| compound | space group | system | functional | remark | result |
|---|---|---|---|---|---|
| ordered Zr0.8Hf0.2O2 | No. 71 | under an applied pressure of 12 GPa | DFT-r2SCAN | doubtful | hole effective mass m_h* harmonically averaged over directions 0.704 m_e |
| ordered CdS0.5Se0.5 | No. 156 | (11-20) in-plane biaxial strain of +3% | DFT-PBEsol | - | out-of-plane strain ε_⊥ for the (11-20) orientation -3.096 % |